Simulation summary

formula	space group	system	method	remark	result
a Si vacancy with N in place of C beside it near the interface of SiO2 on the polar faces of 4H-SiC	-	3.2 Å into the 4H-SiC from interface 1, the Si face, (0001), of 4H-SiC against SiO2	hybrid DFT (HSE06)	one site in one model; the defect moves or rebonds away from this site; its rebonding leaves an atom further out short of a bond; this method missed its lab check	isotropic part of the C-13 hyperfine tensor on the atom with the most spin, charge state +2 178.2 MHz
Cu	Fm-3m	Co-Co pair (Co on Cu's site), 108-site supercell, 2.52 Å apart, on lattice sites 2.53 Å apart, sharing 4 host neighbours, parallel moments	DFT (r2SCAN)	this method missed its lab check on indium's pairs in Cu and Ag; a lower filling of the d orbitals may be missing	binding energy of the complex (positive if association is favoured) 0.027 eV